Computed values

Task: estimate the SCAN result for chalcopyrite CdSiSb2 (1 1 0) (9.0 Å thick layer).
Answer: E_vac − E_VBM 4.8 eV

Task: estimate the DFT-HSE06 result for ordered LiBr0.5I0.5 (0 1 0) in Cm (6.5 Å thick layer).
Answer: E_vac − E_VBM 7.2 eV

Task: estimate the DFT-HSE06 result for a neutral Va_Te center (next to 3 Hf) in a sheet of Hf2PtSe4Te2 (calculated in a cell of 27 atoms) (remark: doubtful).
Answer: E_vac − E_VBM 5.4 eV

Task: estimate the DFT-r2SCAN result for a sheet of V2CdBr6.
Answer: E_vac − E_VBM 5.4 eV

Q: What does DFT (LDA) give for a (001) film of Tl2ZrBr6 (approximately 12 Å thick, indexed in the unit cell of the ordered structure)?
A: The E_vac − E_VBM is 6.5 eV.

Q: What does DFT-HSE06 give for BaCaSi (1 0 0) in Pnma (16.9 Å thick layer)?
A: The E_vac − E_VBM is 3.8 eV.

Task: estimate the HSE03 result for Ta2S3 (1 1 0) in P21/m (5.7 Å thick layer) (remark: doubtful: this k-mesh is coarse for a metal).
Answer: E_vac − E_VBM 4.6 eV

Task: estimate the DFT-PBEsol result for LiC2HO2 (0 1 0) in P-1 (14.1 Å thick layer).
Answer: E_vac − E_VBM 6.3 eV

Task: estimate the BLYP result for the (11-20) surface of MgCd2Zn2Se5 in R3m (4.1 Å film).
Answer: E_vac − E_VBM 5.7 eV

Task: estimate the DFT (LDA) result for Li2Ba2SbBi (11-20) in P-6m2 (12.3 Å thick layer).
Answer: E_vac − E_VBM 3.5 eV

Task: estimate the DFT-r2SCAN result for Sc2PBi (11-20) in R-3m (3.8 Å thick layer).
Answer: E_vac − E_VBM 4.8 eV

Task: estimate the HSE12s result for NaLaTiO4 (1 0 0) in P4/nmm (3.7 Å thick layer).
Answer: E_vac − E_VBM 6.7 eV

Task: estimate the HSE12s result for a sheet of HfSeTe in Pm (2 ML).
Answer: E_vac − E_VBM 5.2 eV

Q: What does HSEsol give for Ba2SrS3 (10-10) in P-3m1 (11.4 Å thick layer)?
A: The E_vac − E_VBM is 4.2 eV.

Q: What does DFT-HSE06 give for the (010) surface of CuBSSe in Cc (10.8 Å film)?
A: The E_vac − E_VBM is 5.9 eV.

Task: estimate the DFT-r2SCAN result for CaLaPTe (11-20) in R3m (19.5 Å thick layer).
Answer: E_vac − E_VBM 4.1 eV